## α-cristobalite SiO2(101) slab bearing 4.9 single silanols (≡Si-OH) per square nanometer of surface, band of the Si-O stretch of OH bonded to Ga and Si (mixed with the motion of the slab's own bonds; one mode per cell) at the reacting site after the step O-H* + GaMe3 → O-GaMe2* + CH4, 1.6 nm² surface cell
r2SCAN+rVV10 results
remark: the product may have lower forms
average length of the stretching bonds: 1.663 Å
bond-projected interatomic force constant in Cartesian coordinates: 20.5 eV/Å²
share of the assigned vibration in the band: 65 %

## otherwise H-covered Si(110), band of the Si-Cl stretch of Cl bonded to Si (mixed with the motion of the slab's own bonds; one mode per cell) at the reacting site after the step SiH3Cl(g) → SiH3* + Cl* (at two bonded surface atoms (bare Si and bare Si)), 1.3 nm² cell
r2SCAN+rVV10 results
remark: the product may have lower forms
average length of the stretching bonds: 2.091 Å
bond-projected interatomic force constant in Cartesian coordinates: 12.5 eV/Å²
share of the assigned vibration in the band: 70 %